DFT results

compound & case & functional & remark & result \\
\hline
m-hafnium(IV) oxide & W$_\text{i}$ defect, charge -3, spin 1/2, about C1 symmetry, nucleus: O with 4 Hf at 2.11 to 2.26 Å, 3.64 Å from the atom with the most spin & DD-PBE0 on HSE06 geometries & this charge is never the stable one & isotropic hyperfine parameter a for ¹⁷O -10.2 MHz; anisotropic ¹⁷O hyperfine coupling constant b (A∥ = a + 2b) -2.78 MHz; nuclear quadrupole coupling constant of ¹⁷O -1.03 MHz; net unpaired spin inside the atomic Voronoi polyhedron 0.046 electrons \\
Si$_{0.75}$Ge$_{0.25}$(001)-2×1 with H surface coverage, in-plane lattice constant fixed to that of Si (ε = −1.0%) & reaction Si3H8(g) + H* → SiH3* + Si2H6(g) (exchange with a surface group; the molecule's Si atom gives one of its own H atoms to the leaving group, and takes the surface's) at a surface Si atom, surface cell area 2.36 nm² & transition-state theory on r2SCAN+rVV10 & not checked against measurements; one random arrangement of the alloy & base-10 logarithm of the rate constant (s⁻¹) at 800 °C, with the adsorbed state as the initial state 4.2; base-10 logarithm of the rate constant (s⁻¹) at 1000 °C, with the adsorbed state as the initial state 5.6 \\